NiRu (R-3m), +3.6% (0001) biaxial strain by DFT (PBEsol) => N(E) within ~0.2 eV of EF 1.512 states/eV per atom, mean Fermi velocity ⟨vF⟩ 2.979 10⁵ m/s, E(ε) − E(0) 51.60 meV atom⁻¹, mean biaxial stress (tension positive) 17.84 GPa
WMoP3N (Cm) by WC => N(E) within ~0.2 eV of EF 0.182 states/eV per atom
ZrNbC2 (R-3m), using the TiNbC2 cell parameters by DFT (PBEsol) => N(E) within ~0.2 eV of EF 0.281 states/eV per atom, mean Fermi velocity ⟨vF⟩ 6.760 10⁵ m/s
SrAlP (P4/nmm) by DFT (r2SCAN) => N(E) within ~0.2 eV of EF 0.192 states/eV per atom
CoPtGeSi (Pmn21) by DFT (PBE) => N(E) within ~0.2 eV of EF 0.210 states/eV per atom
In2NP (P-6m2) by DFT (PBE) (remark: doubtful) => N(E) within ~0.2 eV of EF 0.185 states/eV per atom
PbHgSeTe (R3m), under an applied pressure of 1 GPa by DFT-LDA => N(E) within ~0.2 eV of EF 0.295 states/eV per atom, mean Fermi velocity ⟨vF⟩ 6.575 10⁵ m/s
CuCo (R-3m), on the lattice of RhCo by DFT (PBEsol) (remark: doubtful) => N(E) within ~0.2 eV of EF 1.094 states/eV per atom
NbP (P-6m2) by DFT (PBEsol) => N(E) within ~0.2 eV of EF 0.254 states/eV per atom, mean Fermi velocity ⟨vF⟩ 3.132 10⁵ m/s
CoAg2Al (P3m1) by DFT-LDA => N(E) within ~0.2 eV of EF 0.649 states/eV per atom, mean Fermi velocity ⟨vF⟩ 3.848 10⁵ m/s, spin polarization near EF -42.25 %
ordered Zr0.25Ti0.75Si0.5Ge0.5 (Pm) by revPBE => N(E) within ~0.2 eV of EF 0.386 states/eV per atom
TaAl3 (P4/mmm) by DFT (PBEsol) => N(E) within ~0.2 eV of EF 0.413 states/eV per atom, mean Fermi velocity ⟨vF⟩ 5.904 10⁵ m/s, direction-averaged Drude plasma frequency 5.725 eV, in-plane Drude plasma frequency 6.149 eV, ħω_p,c 4.768 eV, orientationally averaged ρλ figure of merit 11.27 10⁻¹⁶ Ω m²
Fe3Si (Pm-3n) by DFT-LDA (remark: doubtful) => N(E) within ~0.2 eV of EF 0.911 states/eV per atom
Ni2AuSn (Fm-3m) by DFT (PBE) => N(E) within ~0.2 eV of EF 0.558 states/eV per atom, mean Fermi velocity ⟨vF⟩ 6.361 10⁵ m/s
Ba2TiNbO6 (P4/mmm), on the lattice of Ba2HfNbO6 by DFT (r2SCAN) => N(E) within ~0.2 eV of EF 0.231 states/eV per atom
ScAg2In (Fm-3m) by DFT (PBE) => N(E) within ~0.2 eV of EF 0.410 states/eV per atom, mean Fermi velocity ⟨vF⟩ 6.083 10⁵ m/s, G_Hill 25.25 GPa, Young's modulus (Voigt–Reuss–Hill average) 68.88 GPa, elastic stiffness c11 92.83 GPa, elastic stiffness c12 80.19 GPa